Computed values

At the GGA-PBEsol level, a neutral missing Mo atom (v(Mo)) in NbWMoCo5 (space group Amm2) (periodic cell with 32 atoms) shows a near-Fermi-level density of states (DOS, window half-width ≈ 0.4 eV) of 1.110 states/eV per atom, a total magnetic moment per cell of 0.001 Bohr magnetons and a maximum site-projected spin moment of 0.000 Bohr magnetons.
According to r²SCAN, a neutral Cu-on-Y antisite defect (Cu(Y)) in Mg2Y2Cu (space group C2/c) (30-atom supercell, referenced to the pure elements) has an E_form of 1.1 eV.
According to HSE, Be6NiO8 (space group Fm-3m) has an aggregate compressional wave velocity VP of 10.15 km/s, a transverse sound velocity vt of the polycrystalline aggregate of 5.886 km/s and a Debye temperature (elastic) of 1038 K.
At the LDA level, a substitutional Mo impurity at the Au site (Mo(Au)) in L10 AuCu (space group P4/mmm) (substituted fraction x = 1/16) shows a near-Fermi-level density of states (DOS, window half-width ≈ 0.4 eV) of 0.380 states/eV per atom.
According to HISS, K5H4F(100) (space group Immm) (3.9-Å-thick slab) has a calculated minimum direct band gap of 3.968 eV.
According to PBEsol+DMFT, WRhPt(110) (space group I4mm) (3.9-Å-thick slab) has a largest local d moment surviving at long times in the paramagnet of 0.109 Bohr magnetons, a max. instantaneous d moment of 1.262 Bohr magnetons and a quasi-particle mass in units of the bare band mass of 1.077.
According to HSE, K2IrCl2Br4(001) (space group C2/m) (11.7-Å-thick slab) has an ionization potential of 6.8 eV.
At the r²SCAN level, a neutral Sb-on-Sc antisite (site 2 of 2) in Sc4C2SbTe (space group P-6m2) (32-atom cell) shows a near-Fermi-level density of states (DOS, window half-width ≈ 0.4 eV) of 0.332 states/eV per atom.
At the r²SCAN level, Ni2Pd2CuAg (space group P-1) (remark: doubtful: it includes the strain energy of another functional's geometry) shows a mixing energy relative to Pd4CuAg and Ni4CuAg in the C2/m structure of 8.256 meV per atom.
According to HSE, Rh substituting for Pt in PtN2 (space group Pa-3) (1 in 16) has a calculated largest eigenvalue gap in the neighborhood of the Fermi level of 2.147 eV and a calculated electronic gap between occupied and empty levels of 0.000 eV.
According to r2SCAN+D3(BJ), TaNb3Se8 (space group R3m) has a ρ of 6.845 g/cm³, an avg. NN distance rNN of 2.580 Å, a lattice constant a of 6.923 Å, a unit-cell edge length c of 19.14 Å, a Ta–neighbour distance averaged over the 6 closest atoms of 2.585 Å and a Nb–neighbour distance averaged over the 6 closest atoms of 2.601 Å.
At the HSE level, a neutral Ar interstitial in Cu2SiSe3 (space group Imm2) (30-atom cell, from the pure elements) (remark: doubtful: it includes the strain energy of another functional's geometry) shows an E_form of 4.0 eV.
At the r²SCAN level, the (11-20) face of LiBC (lithium borocarbide) (space group P63/mmc) (5.5-Å-thick slab) shows an ionization potential of 4.3 eV.
At the r²SCAN level, a neutral Ga vacancy in YRuGa (space group P-6m2) (36-atom cell) shows an average outward movement of the atoms coordinating the defect site of -0.011 Å and a max. displacement of host atoms of 0.178 Å.
At the SevenNet-0 (machine-learned potential) level, the (10-10) surface of Ta2RuAl3 (space group P63/mmc) (8.8 Å film) shows a surface energy γ of 1.7 J m⁻².
At the GGA-PBEsol level, a neutral missing S atom (v(S)) in kononovite (NaMgSO4F) (periodic cell with 32 atoms) shows a strong-absorption edge at α = 10 × 10⁴ cm⁻¹ of 2.294 eV, a reflectance (589 nm) of 13.47 %, a real refractive index (589 nm) of 2.108, a 589 nm extinction coefficient of 0.293, a real refractive index (193 nm) of 1.606 and a 193 nm extinction coefficient of 0.040.
According to GGA-PBEsol, a neutral Zn-on-Mg antisite (site 2 of 2) in Mg2Cd2Zn3O7 (space group R3m) (42-atom cell, from the pure elements) has an E_form of 2.3 eV.
At the HISS+SOC level, La2NiAl4Ge2 (space group I4/mmm) shows a calculated Eg of 0.0 eV.
According to r²SCAN, a neutral La self-interstitial (La(i)) in LaZrGe (space group P4/nmm) (periodic cell with 24 atoms) has a near-Fermi-level density of states (DOS, window half-width ≈ 0.4 eV) of 0.863 states/eV per atom.
At the r²SCAN level, Sn2Si5C6Ge (space group Cm) shows a lattice constant a of 11.15 Å, a unit cell dimension b of 3.196 Å, a unit-cell edge length c of 10.11 Å and a conventional unit cell angle β of 95.57 deg.
At the r2SCAN+D3(BJ) level, N substituting for O (site 3 of 3) in V2O5 (space group P21/c) (5% N) shows a total magnetic moment per cell of 1 Bohr magnetons and a maximum site-projected spin moment of 0.627 Bohr magnetons.
At the AM05 level, a neutral In vacancy (site 3 of 4) in In4P3Sb (space group P1) (32-atom cell, from the pure elements) (remark: doubtful: it includes the strain energy of another functional's geometry) shows an E_form of 2.4 eV.
According to LDA, Al5NAs4(010) (space group Cm) (5.8-Å-thick slab) has an electron affinity χ of 4.8 eV.
At the GGA-PBEsol level, Ge substituting for In (site 1 of 6) in Au5Ag4In6 (space group Cm) (1 in 18) shows a near-Fermi-level density of states (DOS, window half-width ≈ 0.4 eV) of 0.351 states/eV per atom.
At the EV93 level, TiSn4S9Se (space group Cm) shows a reciprocal of the direction-averaged inverse hole effective mass of 0.684 m_0.
According to GGA-PBEsol, a neutral missing Y atom (v(Y)) in YInSe2 (space group R3m) (28-atom supercell, referenced to the pure elements) has an E_form of 4.3 eV.
According to r2SCANh, Ga substituting for In in Ag2InBSe4 (space group I-4) (1 in 4) has a calculated largest eigenvalue gap in the neighborhood of the Fermi level of 1.616 eV and a calculated electronic gap between occupied and empty levels of 1.616 eV.
At the MACE-MPA-0 (machine-learned potential) level, Ta4WC5 (space group C2/m) shows a GH of 193.2 GPa, a Hill Young's modulus EH of 497.1 GPa, a Hill-averaged Poisson ratio of 0.286, an aggregate compressional wave velocity VP of 6.661 km/s, a transverse sound velocity vt of the polycrystalline aggregate of 3.645 km/s and a Debye temperature (elastic) of 543.3 K.
At the LDA level, a neutral Cu interstitial in CdHgS2 (space group I-42d) (32-atom cell, from the pure elements) (remark: doubtful: it includes the strain energy of another functional's geometry) shows an E_form of 1.1 eV.
At the HSE level, a sheet of Tl5InS4 (space group C2/m) (1 layer) shows an electron affinity χ of 3.6 eV.
At the GW (G0W0 from r2SCAN) level, a neutral Sn-on-Pt antisite defect (Sn(Pt)) in PtSnS (space group Pca21) (periodic cell with 24 atoms) shows a calculated largest eigenvalue gap in the neighborhood of the Fermi level of 0.606 eV and a calculated electronic gap between occupied and empty levels of 0.606 eV.
According to SOGGA, PtNi3(100) (space group I4/mmm) (9.0-Å-thick slab) has a near-Fermi-level density of states (DOS, window half-width ≈ 0.2 eV) of 1.656 states/eV per atom, a spin polarisation near the Fermi level of -70.11 % and a maximum site-projected spin moment of 0.786 Bohr magnetons.